CCSD(T)//ωB97X-D3(BJ) run on the gas-phase dissociative electron attachment e⁻ + AlMe2(O2CH) → AlMe(O2CH)⁻ (rearranged) + CH3 (remark: not checked against measurements) finished: 0 K thermochemical limit for the reaction = 2.52 eV
B2GP-PLYP-D3(BJ)//ωB97X-D3(BJ) run on gas-phase ion-pair formation e⁻ + Ga(C5Me5)Me2 → GaMe2⁺ + C5Me5⁻ + e⁻ (remark: not checked against measurements) finished: 0 K thermochemical limit for the reaction = 7.43 eV
B2GP-PLYP-D3(BJ)//ωB97X-D3(BJ) run on fragmentation of an isolated PH2(SH) molecule into PH2⁻ and SH upon electron attachment (remark: not checked against measurements) finished: 0 K thermochemical limit for the reaction = 1.60 eV
r²SCAN-D4//ωB97X-D3(BJ) run on reaction Ir(NH2)2(g) + e⁻ → Ir(NH2)(g) + NH2⁻(g) (remark: not checked against measurements) finished: 0 K thermochemical limit for the reaction = 3.14 eV